First-principles data

Calculations on an In atom (bonded to 4 O; to 5 O without the defect; 3.88 Å from the defect) at an O vacancy (charge +2; the missing O was bonded to 1 In and 2 Ga; nearest metals Ga at 1.9 Å, Ga at 2.0 Å, In at 2.6 Å, In at 3.0 Å and Zn at 3.5 Å) in low-density amorphous structure of InGaZnO$_{4}$ at 5.24 grams per cubic centimetre with HSE06 on r2SCAN geometries (remark: such values missed their lab check, which had only other elements; a learned potential made the glass) yield a ¹¹⁵In quadrupole coupling C_Q (eQV_zz/h) of -402 MHz.
With DFT (r2SCAN), we obtain for an In atom (bonded to 5 O at 2.04 to 2.22 Å) in non-crystalline In–Ga–Zn oxide with [In]:[Ga]:[Zn] = 2:1:1 (defect-free, quenched sample 2) (remark: such values missed their lab check, which had only other elements; a learned potential made the glass) a ¹¹⁵In quadrupole coupling C_Q (eQV_zz/h) of 258 MHz and a quadrupolar asymmetry parameter η$_{Q}$ of 0.86.
With LAK on r2SCAN geometries, we obtain for an In atom (bonded to 6 O; 2.58 Å from the defect) at interstitial H (charge +1; as a hydroxyl; nearest metals Zn at 2.3 Å, In at 2.6 Å, In at 2.6 Å, Zn at 2.6 Å and In at 3.0 Å) in non-crystalline In–Ga–Zn oxide with [In]:[Ga]:[Zn] = 4:2:3 (remark: such values missed their lab check, which had only other elements; a learned potential made the glass; the structure isn't a minimum in HSE06; includes a lasting rearrangement of the glass) a ¹¹⁵In quadrupole coupling C_Q (eQV_zz/h) of 159 MHz.
Calculations on an In atom (bonded to 6 O at 2.13 to 2.39 Å) in non-crystalline In–Ga–Zn oxide with [In]:[Ga]:[Zn] = 3:1:1 (defect-free, quenched sample 1) with DFT (r2SCAN) (remark: such values missed their lab check, which had only other elements; a learned potential made the glass) yield a ¹¹⁵In quadrupole coupling C_Q (eQV_zz/h) of 158 MHz and a quadrupolar asymmetry parameter η$_{Q}$ of 0.72.
Calculations on an In atom (bonded to 5 O at 2.06 to 2.21 Å) (the lower in coupling of 2 such) in amorphous In-Zn oxide (In:Zn = 1:1) (defect-free, quenched sample 2) with DFT (r2SCAN) (remark: such values missed their lab check, which had only other elements; a learned potential made the glass) yield a ¹¹⁵In quadrupole coupling C_Q (eQV_zz/h) of -225 MHz and a quadrupolar asymmetry parameter η$_{Q}$ of 0.73.
Calculations on an In atom (bonded to 6 O; 2.73 Å from the defect) at interstitial H (charge +1; as a hydroxyl; nearest metals Zn at 2.6 Å, In at 2.7 Å, Zn at 2.8 Å, In at 2.9 Å and In at 3.2 Å) in amorphous In-Zn-O with In:Zn = 5:1 with DFT (r2SCAN) (remark: such values missed their lab check, which had only other elements; a learned potential made the glass) yield a ¹¹⁵In quadrupole coupling C_Q (eQV_zz/h) of 175 MHz and a quadrupolar asymmetry parameter η$_{Q}$ of 0.49.
With DFT (r2SCAN), we obtain for an In atom (bonded to 5 O; 2.67 Å from the defect) at interstitial H (charge -1; as a hydroxyl; nearest metals In at 2.7 Å, In at 2.7 Å, In at 2.8 Å, In at 3.0 Å and In at 3.1 Å) in amorphous In$_{2}$O$_{3}$ (a-In$_{2}$O$_{3}$) (remark: such values missed their lab check, which had only other elements; a learned potential made the glass; it may ionize in a larger cell; metals trap two of the electrons, and in HSE06 such forms are almost never as stable as charge +1) a ¹¹⁵In quadrupole coupling C_Q (eQV_zz/h) of 232 MHz and a quadrupolar asymmetry parameter η$_{Q}$ of 0.43.
Calculations on an In atom (bonded to 6 O; 3.35 Å from the defect) at an O vacancy (charge +2; the missing O was bonded to 2 In and 1 Zn; nearest metals In at 2.1 Å, Zn at 2.2 Å, In at 2.6 Å, In at 3.3 Å and In at 3.4 Å) in amorphous In-Ga-Zn oxide (In:Ga:Zn = 10:1:1) with DFT (r2SCAN) (remark: such values missed their lab check, which had only other elements; a learned potential made the glass) yield a ¹¹⁵In quadrupole coupling C_Q (eQV_zz/h) of 148 MHz and a quadrupolar asymmetry parameter η$_{Q}$ of 0.72.
With HSE06 on r2SCAN geometries, we obtain for an In atom (bonded to 6 O; 3.92 Å from the defect) at interstitial H (charge -1; as H on metal; nearest metals Zn at 1.7 Å, In at 1.9 Å, In at 2.9 Å, Zn at 3.1 Å and In at 3.5 Å) in amorphous In-Ga-Zn oxide (In:Ga:Zn = 5:1:3) (remark: such values missed their lab check, which had only other elements; a learned potential made the glass; usually not the lowest form at this charge; includes a lasting rearrangement of the glass) a ¹¹⁵In quadrupole coupling C_Q (eQV_zz/h) of 143 MHz.
With HSE06 on r2SCAN geometries, we obtain for an In atom (bonded to 5 O; 3.23 Å from the defect) at interstitial H (charge -1; as a hydroxyl; nearest metals In at 2.6 Å, In at 2.6 Å, In at 2.8 Å, Zn at 3.1 Å and In at 3.2 Å) in non-crystalline In–Ga–Zn oxide with [In]:[Ga]:[Zn] = 2:2:1 (remark: such values missed their lab check, which had only other elements; a learned potential made the glass; metals trap two of the electrons, and in HSE06 such forms are almost never as stable as charge +1; includes a lasting rearrangement of the glass) a ¹¹⁵In quadrupole coupling C_Q (eQV_zz/h) of -221 MHz.
Calculations on an In atom (neighbours O at 2.07, 2.08, 2.16 and 2.27 Å; H at 1.89 Å; nearest metal Ga at 2.95 Å; 1.89 Å from the defect) at interstitial H (charge -1; as H on metal; nearest metals In at 1.9 Å, In at 2.0 Å, Ga at 2.6 Å, In at 2.9 Å and Ga at 3.4 Å) in amorphous In-Ga-O with In:Ga = 1:1 with LAK on r2SCAN geometries (remark: such values missed their lab check, which had only other elements; a learned potential made the glass; usually not the lowest form at this charge; includes a lasting rearrangement of the glass) yield a ¹¹⁵In quadrupole coupling C_Q (eQV_zz/h) of 208 MHz and a quadrupolar asymmetry parameter η$_{Q}$ of 0.89.
With DFT (r2SCAN), we obtain for an In atom (bonded to 6 O; 2.78 Å from the defect) at interstitial H (charge -1; as a hydroxyl; nearest metals In at 2.6 Å, In at 2.7 Å, In at 2.8 Å, In at 2.9 Å and In at 3.1 Å) in amorphous In-Ga-O with In:Ga = 3:1 (remark: such values missed their lab check, which had only other elements; a learned potential made the glass; it may ionize in a larger cell; metals trap two of the electrons, and in HSE06 such forms are almost never as stable as charge +1; the sign means little, as η is near 1) a ¹¹⁵In quadrupole coupling C_Q (eQV_zz/h) of 128 MHz and a quadrupolar asymmetry parameter η$_{Q}$ of 0.98.